Calculated properties

r2SCAN+rVV10 run on AlWO5 [Pc] finished: magnetic moment = 0.00 Bohr magnetons per atom
DFT (r2SCAN) run on SrSn2 [R-3m] finished: magnetic moment = 0.00 Bohr magnetons per atom
DFT (r2SCAN) run on MnGeSi2N5 [C2/m, no. 12] finished: magnetic moment = 0.00 Bohr magnetons per atom
r2SCAN+rVV10 run on NiRh4Bi5 [P4/mmm] finished: magnetic moment = 0.00 Bohr magnetons per atom
r2SCAN+rVV10 run on Si2S5 [P-1, no. 2] finished: magnetic moment = 0.00 Bohr magnetons per atom
PBE0 run on alpha-cristobalite SiO2 [P41212, no. 92] finished: magnetic moment = 0.00 Bohr magnetons per atom
r2SCAN+rVV10 run on Mn3CoP3 [C2/m] finished: magnetic moment = 0.05 Bohr magnetons per atom
DFT (r2SCAN) run on Cs5Ag5ZnAs4 [P2/m, no. 10] finished: magnetic moment = 0.00 Bohr magnetons per atom
r2SCAN+rVV10 run on BiGa3O6 [C2/m] finished: magnetic moment = 0.00 Bohr magnetons per atom
DFT (r2SCAN) run on Zr2WN4 [Cmmm, no. 65] (remark: the magnetic order is undecided) finished: magnetic moment = 0.04 Bohr magnetons per atom
DFT (r2SCAN) run on Ba2Ru3O9 [I23, no. 197] finished: magnetic moment = 0.00 Bohr magnetons per atom
r2SCAN+rVV10 run on ZrV2S5 [P4/mmm, no. 123] finished: magnetic moment = 0.00 Bohr magnetons per atom
DFT (r2SCAN) run on CeMnCo4 [F-43m] finished: magnetic moment = 1.51 Bohr magnetons per atom
DFT (r2SCAN) run on MgTa [Cmme, no. 67] finished: magnetic moment = 0.00 Bohr magnetons per atom
hybrid DFT (HSE06) run on NbV7O8 [I-42m, no. 121] finished: magnetic moment = 0.00 Bohr magnetons per atom
DFT (r2SCAN) run on NbAuSn2 [Amm2, no. 38] finished: magnetic moment = 0.00 Bohr magnetons per atom